{"compound": "orthorhombic RbSbSiO5", "space_group": "#33", "method": "r²SCAN, for one domain at 0 K", "absolute value of the piezoelectric charge constant d33 along the c axis [pC/N]": 3.1}
{"compound": "tetragonal AgZnPO4", "space_group": "#82", "method": "r²SCAN, for one domain at 0 K", "absolute value of the piezoelectric charge constant d33 along the c axis [pC/N]": 0.0}